crystal & symmetry & theory & result \\
\hline
monoclinic Cs$_2$Au$_3$H$_6$ & C2/m, monoclinic & DFT-r2SCAN & number of electrons in occupied 5p states per Cs atom 6.0; centre of gravity of the occupied Cs 5p states with respect to the Fermi energy -9.16 eV; number of electrons in occupied 5d states per Au atom 9.7; centre of gravity of the occupied Au 5d states with respect to the Fermi energy -3.88 eV; number of electrons in occupied 1s states per H atom 1.2; centre of gravity of the occupied H 1s states with respect to the Fermi energy -5.06 eV \\
rhombohedral AcGa$_3$(BO$_3$)$_4$ & R32, rhombohedral & DFT-r2SCAN & number of electrons in occupied 4s states per Ga atom 0.5; occupied Ga 4s band center relative to the valence band maximum -6.73 eV; number of electrons in occupied 4p states per Ga atom 0.8; occupied Ga 4p band center relative to the valence band maximum -4.58 eV; number of electrons in occupied 6d states per Ac atom 1.0; occupied Ac 6d band center relative to the valence band maximum -3.19 eV \\
rhombohedral Ca$_4$Ag$_3$Si & R-3m, rhombohedral & DFT-r2SCAN & number of electrons in occupied 4d states per Ag atom 9.9; centre of gravity of the occupied Ag 4d states with respect to the Fermi energy -5.08 eV; number of electrons in occupied 3p states per Si atom 4.2; centre of gravity of the occupied Si 3p states with respect to the Fermi energy -1.63 eV \\
hexagonal Ga$_3$O$_3$N & P-6, hexagonal & DFT-r2SCAN & number of electrons in occupied 4s states per Ga atom 0.6; occupied Ga 4s band center relative to the valence band maximum -7.03 eV; number of electrons in occupied 4p states per Ga atom 0.8; occupied Ga 4p band center relative to the valence band maximum -4.22 eV; number of electrons in occupied 2p states per O atom 4.9; occupied O 2p band center relative to the valence band maximum -4.00 eV \\
hexagonal Er$_3$NiAl$_3$Ge$_2$ & P-62m, hexagonal & DFT-r2SCAN & number of electrons in occupied 5d states per Er atom 2.3; centre of gravity of the occupied Er 5d states with respect to the Fermi energy -2.81 eV; number of electrons in occupied 3d states per Ni atom 8.8; centre of gravity of the occupied Ni 3d states with respect to the Fermi energy -2.45 eV; number of electrons in occupied 3p states per Al atom 2.2; centre of gravity of the occupied Al 3p states with respect to the Fermi energy -3.64 eV \\
orthorhombic Cu$_6$GaSn & Pmm2, orthorhombic & DFT-r2SCAN & number of electrons in occupied 3d states per Cu atom 9.8; centre of gravity of the occupied Cu 3d states with respect to the Fermi energy -3.34 eV; number of electrons in occupied 4s states per Ga atom 1.4; centre of gravity of the occupied Ga 4s states with respect to the Fermi energy -7.10 eV; number of electrons in occupied 4p states per Ga atom 2.9; centre of gravity of the occupied Ga 4p states with respect to the Fermi energy -3.83 eV \\
monoclinic La$_4$IrGe & P2$_1$/m, monoclinic & DFT-r2SCAN & number of electrons in occupied 4s states per Ge atom 1.4; centre of gravity of the occupied Ge 4s states with respect to the Fermi energy -7.90 eV; number of electrons in occupied 4p states per Ge atom 3.0; centre of gravity of the occupied Ge 4p states with respect to the Fermi energy -1.71 eV \\
CeAcSbO2 & I4mm & DFT-r2SCAN & number of electrons in occupied 2p states per O atom 4.6; centre of gravity of the occupied O 2p states with respect to the Fermi energy -4.38 eV \\
monoclinic FeBAs$_2$O$_6$ & C2/c, monoclinic & r2SCAN+U+rVV10 & number of electrons in occupied 3d states per Fe atom 5.7; occupied Fe 3d band center relative to the valence band maximum -5.92 eV; number of electrons in occupied 2p states per B atom 1.0; occupied B 2p band center relative to the valence band maximum -5.64 eV; number of electrons in occupied 4s states per As atom 1.4; occupied As 4s band center relative to the valence band maximum -7.13 eV \\
triclinic C$_{10}$H$_8$Cl$_4$CuN$_2$ & P-1, triclinic & r2SCAN+rVV10 & number of electrons in occupied 2p states per N atom 3.6; occupied N 2p band center relative to the valence band maximum -5.51 eV; number of electrons in occupied 1s states per H atom 0.7; occupied H 1s band center relative to the valence band maximum -6.31 eV; number of electrons in occupied 3d states per Cu atom 9.3; occupied Cu 3d band center relative to the valence band maximum -2.15 eV \\
orthorhombic HfNb$_3$B$_4$ & Pmm2, orthorhombic & DFT-r2SCAN & number of electrons in occupied 5d states per Hf atom 3.0; centre of gravity of the occupied Hf 5d states with respect to the Fermi energy -2.53 eV; number of electrons in occupied 4d states per Nb atom 4.1; centre of gravity of the occupied Nb 4d states with respect to the Fermi energy -2.61 eV; number of electrons in occupied 2p states per B atom 2.5; centre of gravity of the occupied B 2p states with respect to the Fermi energy -3.83 eV \\
hexagonal SrPt$_3$Cu$_2$ & P6/mmm, hexagonal & DFT-r2SCAN & number of electrons in occupied 5d states per Pt atom 9.2; centre of gravity of the occupied Pt 5d states with respect to the Fermi energy -3.03 eV; number of electrons in occupied 3d states per Cu atom 9.8; centre of gravity of the occupied Cu 3d states with respect to the Fermi energy -2.47 eV \\